Computed values

According to DFT-r2SCAN, a neutral Zr-on-Y antisite in Y2ScZr3N6 [C2/m] (36-atom cell, from the pure elements) has a defect formation energy of 0.1 eV. At the optPBE-vdW level, a neutral nickel monovacancy in Ni1 Pd2 Se4 [Imma] (28-atom cell, from the pure elements) (remark: doubtful: it includes the strain energy of another functional's geometry) shows a defect formation energy of 1.6 eV.